Simulation summary

compound & case & method & remark & change in transition-state energy from the clean surface, with both energies relative to the gas [eV] \\
\hline
the reaction Ru(C6H6)(chd)* → Ru(cyclo[CCHCHCHCHCH])(chd)* + H* on Ru(0001) precovered with 7.5 CO per nm² & 1.59 nm² cell, chd: 1,3-cyclohexadiene & rev-vdW-DF2 & this method missed its lab check on clean surfaces' barriers; the clean surface's cell may differ in width & 0.09 \\
the reaction CH3OH* → CH2OH* + H* on Ir(211) precovered with 1.6 (EtCp) per nm² & 1.82 nm² cell & rev-vdW-DF2 & this method missed its lab check on clean surfaces' barriers; the barrier may be too high, as the path starts above the reactants' lowest state; the clean surface's cell may differ in width & 0.18 \\
elementary step Mo(PF3)6* → Mo(PF3)5* + PF3* over Mo(110) in the presence of 6.8 preadsorbed NH species per nm² & A = 1.75 nm² & RPBE//rev-vdW-DF2 & only an estimate, as no saddle converged; the clean surface's value is doubtful & -0.46 \\
the reaction Ni(CH2CHCH2)(Cp)* → Ni(Cp)* + CH2CHCH2* on Ni/Si-terminated NiSi(111) precovered with 3.5 CH3 per nm² & 1.16 nm² cell & RPBE//rev-vdW-DF2 & the layer rearranges into a higher form than its reference, and a lower one may exist; DFT didn't follow the whole path; it binds differently on the clean surface & 1.27 \\
SiH2I2* → SiHI2* + H* on I-precovered, Si-terminated CoSi2(111) (6.3 I/nm²) & A = 1.12 nm² & optB88-vdW//rev-vdW-DF2 & the same calculation in rev-vdW-DF2 missed its lab check on clean surfaces' barriers; the layer has a lower arrangement that the search missed; the clean surface's value is doubtful & 0.67 \\
reaction Co(iPr-amd)2* → Co(CH3CH(CH2)NC(CH3)NCH(CH3)CH3)(iPr-amd)* + H* on Co/Si-terminated CoSi(100) precovered with 3.8 I per nm² & 1.56 nm² cell, iPr-amd: N,N'-diisopropylacetamidinate & RPBE//rev-vdW-DF2 & the barrier may be too high, as the path starts above the reactants' lowest state; the search may have missed a lower arrangement of the layer; the clean surface was searched harder than the layer; may be bound too weakly, as this method favours another spin; it binds differently on the clean surface & 1.73 \\
the reaction Si3H8* → SiH3SiH2SiH2* + H* on Si-terminated Mo3Si(110) precovered with 17.0 O per nm² & 1.35 nm² cell & optB88-vdW//rev-vdW-DF2 & the same calculation in rev-vdW-DF2 missed its lab check on clean surfaces' barriers; the layer has a lower arrangement that the search missed; the surface itself rearranges; counts from the reactant's rearranged layer; the top may be too high, as its layer is in a higher form than the reactant's; the search may have missed a lower arrangement of the layer; may include a further rebuilding of the surface; a lower path, on which other bonds change too, may exist; it binds differently on the clean surface & 2.21 \\
reaction Ti(N(CH3)2)2Cl2* → Ti(N(CH3)2)2Cl* + Cl* on Al-terminated γ-TiAl(110) precovered with 7.3 Cl per nm² & A = 1.37 nm² & RPBE//rev-vdW-DF2 & the layer has a lower arrangement that the search missed; the saddle has no imaginary mode on a rigid slab; the surface itself rearranges; counts from the reactant's rearranged layer; the top may be too high, as its layer is in a higher form than the reactant's; the search may have missed a lower arrangement of the layer; may include a further rebuilding of the surface; the layer is metastable; it binds differently on the clean surface & 2.94 \\
reaction Rh(acac)(cod)* → Rh(acac)* + cod* on Rh(211) precovered with 5.6 Al per nm² & 1.78 nm² cell, acac: acetylacetonate, cod: 1,5-cyclooctadiene & r²SCAN+rVV10//rev-vdW-DF2 & the same calculation in rev-vdW-DF2 missed its lab check on clean surfaces' barriers; the clean surface was searched harder than the layer; the slab's lower magnetic state isn't used & 0.85 \\
Langmuir–Hinshelwood step Ta(CH3)3Cl2* + H* → Ta(CH3)2Cl2* + CH4* on H-precovered (17.2 H per nm²), Al-terminated Al3Ta(110) & A = 1.4 nm² & optB88-vdW//rev-vdW-DF2 & the same calculation in rev-vdW-DF2 missed its lab check on clean surfaces' barriers; the barrier may be too high, as the path starts above the reactants' lowest state; the surface itself rearranges; the layer rearranges into a higher form than its reference, and a lower one may exist; the search may have missed a lower arrangement of the layer; may include a further rebuilding of the surface; the clean surface was searched harder than the layer; it binds differently on the clean surface & 2.17 \\
reaction AlH3(N(CH3)3)* → AlH2(N(CH3)3)* + H* on Al/Ni-terminated NiAl(110) precovered with 3.7 (Cp) per nm² & A = 1.64 nm² & r²SCAN+rVV10//rev-vdW-DF2 & the same calculation in rev-vdW-DF2 missed its lab check on clean surfaces' barriers; the layer rearranges into a higher form than its reference, and a lower one may exist; the clean surface's cell may differ in width & 1.12 \\
dissociation of adsorbed W(CH3)6 into W(CH2)(CH3)5* and H* on Si-terminated WSi2(112) (tetragonal phase) bearing 4.8 CH3 per nm² & A = 1.24 nm² & optB88-vdW//rev-vdW-DF2 & the same calculation in rev-vdW-DF2 missed its lab check on clean surfaces' barriers; a lower path, on which other bonds change too, may exist; the clean surface's value is doubtful & 1.74 \\